DFT results

Compound; Space group; System; Functional; Remark; Result
o-hafnium oxide; Pca2_1; C–Ti complex (C(O)–Ti(Hf)), minimum-energy configuration at every charge state; DFT (r2SCAN); not checked against measurements; "ΔV_rel (q = -2, E_F = E_V) 4.3 Å^3; relaxation volume of the defect with charge -2, electron chemical potential at the CBM 0.7 Å^3; gradient of formation energy against tensile biaxial strain, (001) plane, charge -2, p-type limit (E_F at VBM) -49 meV/%; strain coefficient of the formation energy for uniaxial stress along [100], tension positive, charge state q = -2, E_F = VBM 14 meV/%"
amorphous SiO2 with 4.1 OH/nm²; -; "tetrakis(dimethylamido)hafnium adsorbed on a full inhibitor layer of butanoic acid (bound by nPrCOOH + OH* → C4H7O2* + H2O; 3.4 per nm²), 1.45 nm² supercell"; HSE06-D3(BJ)//r²SCAN+rVV10; "not checked against measurements; one patch of a glass that a learned potential made; the slab has a lower form"; energy of molecular adsorption, with negative values meaning bound -0.84 eV
clean RuAl(110) slab; -; "Si atom (in C5H16NSi2; bonded to N and 3 C) of reacted SiMe3(NHSiMe3) (split into C5H16NSi2 (on Ru) and CH3 (on Ru)), coverage = 1.00/nm2"; r²SCAN ΔSCF on r²SCAN+rVV10 geometries; "its lab check passed, but had no case like this; other products may be lower"; Fermi-referenced Si 2p3/2 XPS binding energy calibrated to a single measured peak 100.82 eV
InGaZnO4 (amorphous, low density, 4.75 g/cm³); -; "O atom (neighbours Zn at 1.90 Å (which has 4 O), In at 2.07 Å (5 O), In at 2.08 Å (4 O); 2.48 Å from the defect) at an O vacancy holding two H (charge +1; as two H on metals; the missing O was bonded to 2 In and 1 Ga; nearest metals Ga at 1.7 Å, In at 2.0 Å, In at 2.4 Å, Ga at 3.3 Å and Zn at 3.9 Å)"; HSE06 on r²SCAN geometries; "a learned potential made the glass; the structure isn't a minimum in HSE06; this form is never the stable one in HSE06"; "s-projected atomic spin population (PAW sphere) 0.004 electrons; p contribution to the atom's net spin in its projector augmented-wave (PAW) sphere 0.040 electrons"
gas-phase dissociative electron attachment e⁻ + SnCl2(NMe2) → SnCl2 + NMe2⁻; -; -; B2GP-PLYP-D3(BJ)//ωB97X-D3(BJ); not checked against measurements; thermochemical threshold E_th(0 K) 0.59 eV
atomic H adsorbed on Mo(110) precovered with 14.3 Si per nm²; -; 1.75 nm² cell; r²SCAN+rVV10//rev-vdW-DF2; "the same calculation in rev-vdW-DF2 missed its lab check on clean surfaces; the surface itself rearranges; the clean surface's cell may differ in width"; change in E_ads with respect to the pristine surface (positive = less strongly bound) 0.34 eV
a-InZnO (In:Zn = 1:1); -; O atom (neighbours In at 2.02 Å (which has 5 O), In at 2.06 Å (6 O), In at 2.16 Å (5 O)), pristine, quenched model 1, 1 eV broadening, energies calibrated against the measured ZnO peak; LAK with a full core hole on r²SCAN geometries; "not checked against measurements; a learned potential made the glass"; "O K-edge σ_abs at peak 1 of 3 0.97 Mb; absolute height of the 2nd of 3 peaks in the oxygen K-edge absorption spectrum 0.70 Mb; oxygen K-edge X-ray absorption cross section at peak 3 of 3 0.32 Mb"
near-interface regular In–O bond, a-HfO2 on a-In2O3; -; 0.5 Å into the amorphous In2O3 from interface 1, total charge 0, reaction: among the atoms of In-O + H2, a step that breaks In-O, In-O, In-O, In-O, In-O, In-O and H-H and forms In-O, In-O, In-O, In-H, In-H, In-O, In-O, In-O and O-H; DFT (r2SCAN); "one path at one site in one model; not checked against measurements"; "formation energy of the initial state from the neutral site and gas-phase H2 1.11 eV; energy of the final state with respect to the neutral site plus free H2 0.43 eV"
monoclinic zirconia; -; Si–Ti complex (Si(Zr)–Ti(Zr)), charge 0, C1 symmetry, local vibrational mode: the highest of 3, mainly a stretch of O-Si; PBEsol at r²SCAN's lattice; "its lab check passed, but had no case like this; the structure may be metastable in r2SCAN"; harm. freq. 881 cm⁻¹
rutile (titanium dioxide); -; substitutional Bi impurity at the Ti site, chemical potentials referenced to the elemental phases; rev-vdW-DF2 with HSE06 band edges; not checked against measurements; "midgap formation energy 7.38 eV; preferred defect charge q with the electron chemical potential at mid-gap -1 e"
bixbyite scandium oxide; -; substitutional H impurity at the O site; DD-RSH-CAM; -; "shortest H–Sc bond length, q = +1 2.18 angstrom; Δr(H) from the lattice site, q = +1 0.05 angstrom; shortest H–Sc bond length, q = 0 2.06 angstrom; Δr(H) from the lattice site, q = 0 0.19 angstrom; shortest H–Sc bond length, q = -1 2.00 angstrom; Δr(H) from the lattice site, q = -1 0.50 angstrom"
silver; Fm-3m; free-standing (111) nanofilm (thickness 4.98 nm), d = 21 ML, current parallel to [10-1], T = 300 K; RPBE on rescaled r²SCAN geometries; not checked against measurements; "G_ball/W (ΔE_F = -0.2 eV) 55.0 G₀/nm; G_ball/W (ΔE_F = -0.1 eV) 55.6 G₀/nm; G_ball/W (ΔE_F = +0.1 eV) 56.4 G₀/nm; G_ball/W (ΔE_F = +0.2 eV) 56.9 G₀/nm"